(0 0 1) InSn surface in Pmmn, 6.7 Å thick film | DFT (LDA) (remark: doubtful) | work function: 4.51 eV
(0 0 1) TaNi6Cu5 surface in P2/m, 6.1 Å thick film | r2SCAN+rVV10 (remark: doubtful) | density of states within about 0.2 eV of the Fermi level: 0.598 states/eV per atom
(0 1 0) La3Rh2In3 surface in C2/m, 7.2 Å thick film | HSEsol (remark: doubtful: it includes the strain energy of another functional's geometry) | surface energy: 1.24 J/m2
(1 0 1) BeCu2I4 surface in I-42m, 5.3 Å thick film | hybrid DFT (HSE06) | ionization energy: 6.26 eV
MgBi2O4 in C2/m, S on the O site (S_{O}) (next to 1 Bi and 2 Mg), substituted fraction x = 1/16 | hybrid DFT (HSE06) | theoretical widest gap near the Fermi level: 2.868 eV | theoretical gap between filled and empty levels: 2.868 eV
V3PdCu in I4mm | r2SCAN+SOC | formation energy: -0.12 eV/atom
Rb2CuTaS4 in Fddd, neutral Rb vacancy, 32-atom cell | BEEF-vdW | net spin moment of the cell: 1.002 μB | largest spin moment on one atom: 0.104 μB
ordered Ta0.2Nb0.8Mo in P4/mmm, neutral Nb on the Ta site (Nb_{Ta}), pure-element reservoirs, 40-atom supercell | BEEF-vdW (remark: doubtful: it includes the strain energy of another functional's geometry) | formation energy: 0.13 eV
Pd2As in Cc, neutral Pd vacancy (V_{Pd}) (next to 4 As and 8 Pd), 36-atom simulation cell | DFT-PBEsol | density of states within about 0.4 eV of the Fermi level: 0.373 states/eV per atom
Zr2TaSe6 in R-3, 2D sheet, N = 2 layers | HISS+SOC | work function: 5.06 eV
Zn3S2Te in R3m, Al on the Zn site (Al_{Zn}) (next to 3 S and 1 Te), substituted fraction x = 1/12 | PET-MAD-S 1.6+D3(BJ) (machine-learned potential) | substitution energy: 0.54 eV
Ti3PtC2 in P63/mmc, neutral C vacancy, 48-atom cell | DFT-PBEsol | density of states within about 0.4 eV of the Fermi level: 0.570 states/eV per atom